Crystal  Space group  Functional  ΔE_mix vs. Pm InGa5N6 and Pm InAl5N6 [meV per atom]
InAl3Ga2N6  Pm, no. 6  PBE  -3.219